a-Ga-Zn-O (cation ratio Ga:Zn = 2:1), O atom (bonded to 3 Ga; 3.85 Å from the defect) at an O vacancy (charge 0; the missing O was bonded to 2 Ga and 1 Zn; nearest metals Ga at 1.5 Å, Ga at 1.7 Å, Zn at 2.6 Å, Zn at 3.2 Å and Ga at 3.6 Å)
functional: r2SCAN
remark: such values missed their lab check; a learned potential made the glass
oxygen-17 quadrupolar coupling C_Q: 5.28 MHz
electric field gradient asymmetry parameter: 0.52

alpha-Al2O3, complex formed by yttrium at the aluminum position and zirconium at the aluminum position, lowest-energy configuration for each charge state
functional: DD-r²SCAN
remark: not checked against measurements
donor level (0/1+) above Ev: 7.11 eV
pressure coefficient of the (+1/0) transition level relative to the valence band maximum: 15 meV/GPa
pressure derivative of the (+1/0) level depth below the conduction-band minimum: 35 meV/GPa

(001) BaTiO3/BaZrO3 perovskite SL, 1 and 1 cation planes in turn, stress-free, space group Pmc21, pseudocubic axes a ≤ b, single domain at 0 K and fixed strain
functional: LDA
remark: the same calculation in r2SCAN+rVV10 missed its lab check; the cell is polar, so this may be a frozen ferroelectric's response
out-of-plane εr between E = ±1 MV/cm: 56.9
induced polarization perpendicular to the layers at E = 1 MV/cm: 4.95 μC/cm²
stored energy density U at 1 MV/cm along the stacking direction: 2.43 J/cm³

amorphous phase of In-Ga-Zn-O with 1:2:1 cation stoichiometry, O atom (neighbours Ga at 1.84 Å (which has 4 O), Zn at 2.00 Å (4 O), In at 2.07 Å (6 O)), defect-free, melt-quenched sample 6
functional: r2SCAN
remark: not checked against measurements; a learned potential made the glass
O 1s XPS binding energy shift (initial-state approximation) referenced to the mean of all O sites in the defect-free film: -0.18 eV

the gas-phase protolysis ZrCl4 + PH3 → Zr(PH2)Cl3 + HCl
functional: r²SCAN-D4//ωB97X-D3(BJ)
remark: the same calculation in ωB97M-V missed its lab check on transition metals' reaction enthalpies
ΔHr(T = 298 K): 141.8 kJ/mol

[Zn(C5H7O2)2(H2O)2] in water, octahedral, singlet, ligand bound by 4 carbonyl O; ligand, in any protonation state: acetylacetonate
functional: ωB97M-V/SMD//B3LYP-D4 with no outer waters
partial charge on Zn from IAO population analysis: 1.55 e
mean intrinsic atomic orbital charge per acetylacetonate ligand: -0.82 e
mean IAO fragment charge per aquo ligand: 0.05 e
net atomic charge of the most positive H from IAO population analysis: 0.426 e

barrier-top configuration for N diffusion into tetragonal WSi2(112) (Si-terminated), weakest-bound N_ads of 8 per cell (9.7 atoms nm⁻²), between its minimum-energy sites on the surface and in the first 2.15 Å below, coadsorbates staying on the surface
functional: rev-vdW-DF2
remark: the layer reconstructs the surface, and other reconstructions may be lower; the highest saddle may be that of a move along the surface
vertical offset of N above the highest atoms of the clean substrate: -0.30 angstrom
shortest d(N–Si): 1.74 angstrom
distance d_N–N to the nearest neighbouring N of the overlayer: 2.75 angstrom
N Bader charge: -1.65 e

aqueous conversion of [Ce(C4H4O6)(OH)(H2O)5] (distorted pentagonal bipyramidal, doublet, ligand bound by 1 carboxyl O, protonated at alcohol O ×2) to [Ce(C4H4O6)(OH)(H2O)4] (dodecahedral, doublet, ligand bound by 1 alcohol OH and 2 carboxyl O, protonated at alcohol O and coordinated alcohol O), balanced by liquid water; ligand, in any protonation state: L-tartrate
functional: PBE0-D3(BJ)/SMD//B3LYP-D4 with no outer waters
remark: not checked against measurements
standard Gibbs free energy change at 25 °C: 10.0 kJ/mol

O interstitial near the interface of SiO2 and Si0.5Ge0.5(001) strained to Si, 1.7 Å into the Si0.5Ge0.5 from interface 1, bonded to 2 Si at charge 0, bonded to 3 Si at charge -2, Fermi level at the VBM of Si0.5Ge0.5, against O2 molecules
functional: HSE06
remark: one site in one model; its depth differs with its charge; not checked against measurements
defect formation energy in charge state -1: 0.00 eV
defect formation energy in charge state -2: 0.51 eV

ZrC (Fm-3m), [110] tensile deformation with full transverse and shear relaxation
functional: r2SCAN
remark: past the first instability in r2SCAN
dilatation at 30% applied strain in tension: 19.5 %
dilatation at 32.5% applied strain in tension: 21.1 %
dilatation at 35% applied strain in tension: 22.3 %
dilatation at 37.5% applied strain in tension: 23.3 %

Tl substituting for Au at the Σ9 (221)[1-10] symmetric tilt grain boundary in fcc Au, coverage of 1 Tl per 0.51 nm² of grain boundary, strained in tension perpendicular to the boundary at 0 K without Poisson contraction, 76-site bicrystal supercell with a smallest lateral dimension of 5.8 Å and boundaries separated by 13 Å
functional: r2SCAN
remark: a rearranged structure's, as it gave way in part first, so it may depend much on the loading steps
σ̄_lat at peak normal stress, tension positive: 9.0 GPa
boundary shear stress at the highest normal stress: 0.1 GPa

one additional Ir atom in an amorphous borosilicate network with four B atoms per 15 Si atoms, charge: 0, configurational average over supercells
functional: r2SCAN
remark: not checked against measurements; the glass is a bond-switching model
Em (10 Å, from lowest-energy site): 1.89 eV

chlorinated monoclinic HfO2(-111) surface at a Cl coverage of 9.2 nm⁻², ligand transfer Cl* + Si(CH3)3(NMe2) → NMe2* + SiCl(CH3)3, which hands NMe2 to a top Hf atom (originally bonded to 4 O and 3 Cl), surface area of 1.31 nm² per cell
functional: r²SCAN+rVV10
remark: includes the strain of a crowded layer
ΔZPE of activation from the adsorbed state: -0.05 eV
zero-point energy correction to the transition-state energy, relative to the separated reactants: -0.05 eV
ΔZPE of adsorption before reaction: 0 eV

amorphous Ga-Zn oxide (Ga:Zn = 5:1), O atom (bonded to 3 Ga; 2.81 Å from the defect) at an O vacancy (charge +2; the missing O was bonded to 3 Ga; nearest metals Ga at 1.7 Å, Ga at 2.4 Å, Ga at 2.7 Å, Ga at 2.9 Å and Ga at 3.2 Å)
functional: LAK on r²SCAN geometries
remark: such values missed their lab check; a learned potential made the glass
oxygen-17 quadrupolar coupling C_Q: 4.94 MHz

gaseous TiCl3(NH3), name: amminetrichlorotitanium
functional: G0W0@ωB97X-D3(BJ)//ωB97X-D3(BJ)
remark: not checked against measurements
negative of the energy of occupied level 7 relative to vacuum, counted from the highest, degenerate levels grouped: 12.0 eV
negative of the energy of occupied level 8 relative to vacuum, counted from the highest, degenerate levels grouped: 12.3 eV
negative of the energy of occupied level 9 relative to vacuum, counted from the highest, degenerate levels grouped: 13.0 eV
negative of the energy of occupied level 10 relative to vacuum, counted from the highest, degenerate levels grouped: 14.6 eV
negative of the energy of occupied level 11 relative to vacuum, counted from the highest, degenerate levels grouped: 19.1 eV
negative of the energy of occupied level 12 relative to vacuum, counted from the highest, degenerate levels grouped: 23.8 eV

amorphous phase of In-Ga-Zn-O with 5:1:6 cation stoichiometry, O atom (bonded to 4 In; 2.80 Å from the defect) at interstitial H (charge -1; as H on metal; nearest metals In at 1.8 Å, In at 1.9 Å, In at 2.8 Å, Ga at 3.1 Å and In at 3.5 Å)
functional: r2SCAN
remark: such values missed their lab check; a learned potential made the glass; usually not the lowest form at this charge; includes a lasting rearrangement of the glass
oxygen-17 quadrupolar coupling C_Q: 3.08 MHz
electric field gradient asymmetry parameter: 0.48

amorphous In-Ga oxide (In:Ga = 1:5), O atom (bonded to 3 Ga at 1.82 to 1.96 Å), defect-free, quenched sample 8
functional: LAK on r²SCAN geometries
remark: such values missed their lab check; a learned potential made the glass
oxygen-17 quadrupolar coupling C_Q: 5.85 MHz

GaN, complex formed by indium at the gallium position and a lithium interstitial, charge +1, atom: Li with 3 N at 1.89 to 1.95 Å and 6 Ga at 2.29 to 2.43 Å, part of the defect
functional: r2SCAN
Li Bader charge q (ground state): 0.81 e

the reaction HF* → F* + H* on Si-terminated MnP-type RhSi(011) (axes b < a < c) precovered with 10.1 F per nm², 1.58 nm² cell
functional: optB88-vdW//rev-vdW-DF2
remark: the same calculation in rev-vdW-DF2 missed its lab check on clean surfaces' barriers; the surface itself rearranges; the layer rearranges into a lower form than its reference; the layer has a lower arrangement that the search missed; counts from the reactant's rearranged layer; the top may be too high, as its layer is in a higher form than the reactant's; may include a further rebuilding of the surface
forward activation barrier from the adsorbed reactant: 0.49 eV

3C-SiC, silicon-on-carbon antisite, 3C polytype, charge +1, spin 1/2, about Cs symmetry, nucleus: Si with 3 C at 1.87 to 1.88 Å and 1 Si at 2.16 Å, 2.16 Å from the atom with the most spin
functional: r²SCAN on HSE06 geometries
net unpaired spin inside the atomic Voronoi polyhedron: 0.005 electrons

amorphous In-Zn oxide (In:Zn = 1:2), H atom (of a hydroxyl; nearest O at 0.993 and 1.74 Å; its O has Zn at 2.07 Å (which has 5 O), In at 2.25 Å (5 O), In at 2.26 Å (4 O)) at interstitial H (charge -1; as a hydroxyl; nearest metals Zn at 2.4 Å, Zn at 2.4 Å, Zn at 2.4 Å, Zn at 2.4 Å and In at 2.5 Å)
functional: HSE06 on r²SCAN geometries
remark: such values missed their lab check, which had only other elements; a learned potential made the glass; it may ionize in a larger cell; metals trap two of the electrons, and in HSE06 such forms are almost never as stable as charge +1
²H NMR quadrupolar coupling parameter C_Q: 0.209 MHz
electric field gradient asymmetry parameter: 0.01

SiO2/Si(001) interface, Si dangling bond (backed by three Si, a centre of the Pb family) near the interface, 0.9 Å into the Si from interface 1, total charge 0, reaction: Si-H + H2O → Si-OH + H2
functional: HISS
remark: one path at one site in one model; not checked against measurements
TS energy vs. isolated neutral passivated site + H2O(g): 1.85 eV
ΔE of the final state (reference: passivated site alone at q = 0 and free H2O): -0.28 eV

TiN(001)/m-HfO2(010)/TiN(001) stack, O atom (bonded to 1 Si at 1.61 Å and 1 Hf at 2.00 Å with an angle of 141°; bonded to the added Si; 4.1 Å into the monoclinic HfO2(010) from the electrode's outer plane) at Si on Hf's site (3.1 Å into the monoclinic HfO2(010) from the electrode's outer plane) in a stack
functional: LAK ΔSCF on r²SCAN geometries
remark: atoms' shifts narrowly missed their lab check; one small model of the interface; the stack has a lower, rebuilt form; includes a wider rearrangement of the stack; the oxide's binding energies are probably too high
O 1s XPS peak position in binding energy (EF = 0, calibrated to one measured peak): 532.25 eV

monolayer MoS2 with one in 16 top-layer S atoms missing, etch step COF2(g) → COF (near the surface, with no covalent bond to it) + F (on 3 Mo) (COF2 breaking its C-F bond), simulation cell of 1.40 nm²
functional: r²SCAN+rVV10
remark: its k-points omit Γ, so the gap may be too wide
highest occupied level of the slab relative to the vacuum level before reaction: -6.07 eV
vacuum-aligned LUMO level of the starting slab: -4.85 eV

rutile MgF2 (P42/mnm), Nb on Mg's site
functional: r2SCAN
remark: the spin is unsure
number of unpaired electrons (q = +3): 0.0
number of unpaired electrons (q = +2): 1
number of unpaired electrons (q = +1): 2
number of unpaired electrons (q = 0): 3
on-site magnetic moment of Nb in the +2 charge state, integrated over the PAW sphere: 0.82 μ_B
on-site magnetic moment of Nb in the +1 charge state, integrated over the PAW sphere: 1.61 μ_B

first activated complex formed as HBr splits the cadmium–selenium bond of Cd(OH)(H2O)2-SeH (a cluster mimicking CdSe) in aqueous solution, 3 further explicit waters, etchant at 1 mol/L, its parts already together, a path on which the metal first binds the new group; at this point: Cd-Br forms
functional: ωB97M-V/SMD//B3LYP-D4
Wiberg bond index of the Cd–Se bond to the leaving group: 0.39
IAO charge on the central Cd atom: 1.46 e
leaving-selenium IAO charge: -0.73 e
Cd-Br Wiberg bond order (forming bond): 0.07

amorphous phase of In-Ga-Zn-O with 5:1:3 cation stoichiometry, O atom (bonded to 3 In and 1 Zn; 2.89 Å from the defect) at an O vacancy holding one H (charge +1; as H on metal; the missing O was bonded to 2 In and 2 Zn; nearest metals Zn at 1.8 Å, In at 2.2 Å, In at 2.2 Å, Zn at 2.9 Å and Zn at 3.5 Å)
functional: HSE06 on r²SCAN geometries
remark: such values missed their lab check; a learned potential made the glass
oxygen-17 quadrupolar coupling C_Q: -2.27 MHz

clean GaSb(110) surface, reaction Si (adatom) + Ga (top layer) → Si (top layer) + Ga (adatom) (incorporation of an adatom), A = 1.58 nm² per surface cell
functional: HSE06-D3(BJ)//r²SCAN+rVV10
remark: not checked against measurements
ΔE_inc (negative if favourable): -0.71 eV

gas-phase reaction MoH2Cp2 + Si(OCH3)(OSiH3)3 → MoH(OSi(OSiH3)3)Cp2 + CH4, second reactant: a molecular model of a methoxy group; surface modeled: silica
functional: ωB97M-V//ωB97X-D3(BJ)
remark: not checked against measurements
ΔHr(T = 298 K): -123.2 kJ/mol
reaction Gibbs free energy (T = 100 °C, p = 1 bar): -94.5 kJ/mol
reaction Gibbs free energy (T = 200 °C, p = 1 bar): -87.4 kJ/mol
reaction Gibbs free energy (T = 300 °C, p = 1 bar): -80.5 kJ/mol
reaction Gibbs free energy (T = 400 °C, p = 1 bar): -73.7 kJ/mol

GaAs (F-43m), periodically ordered alloy containing 1 Si_Ga per 8 Ga lattice sites, charge-neutral Ga7SiAs8 cell with F-43m symmetry, sheared on the (111) plane in the [11-2] direction, remaining stresses relaxed to zero
functional: PBEsol
shear component of the Cauchy stress at an imposed shear strain of 21%: 3.22 GPa
shear component of the Cauchy stress at an imposed shear strain of 24.5%: 3.63 GPa
shear component of the Cauchy stress at an imposed shear strain of 28%: 3.92 GPa
shear component of the Cauchy stress at an imposed shear strain of 31.5%: 4.07 GPa
shear component of the Cauchy stress at an imposed shear strain of 35%: 4.09 GPa
shear component of the Cauchy stress at an imposed shear strain of 38.5%: 4.03 GPa

grain-boundary diffusion of F along the Σ11 (113)[1-10] symmetric tilt boundary of fcc Ir
functional: RPBE
remark: the same calculation in r2SCAN missed its lab check
F_Ir–V_Ir pair migration barrier along [1-10]: 2.06 eV
F_Ir–V_Ir pair migration barrier along [33-2]: 2.80 eV
Em of interstitial F along [1-10]: 0.44 eV
Em of interstitial F along [33-2]: 1.32 eV

pristine anatase TiO2(101), O atom (bonded to H and C; donating an H bond to O) of intact adsorbed acetic acid, adsorbate coverage of 0.86 per nm²
functional: r²SCAN ΔSCF on r²SCAN+rVV10 geometries
remark: not checked against measurements
O 1s core-level shift (CLS) from the O with H and C as bonded neighbors in an isolated AcOH molecule: -1.15 eV
O 1s initial-state CLS relative to the O bonded to H and C in the free AcOH molecule: 0.68 eV
ΔEFS(O 1s) relative to O bonded to H and C in gas-phase AcOH: -1.83 eV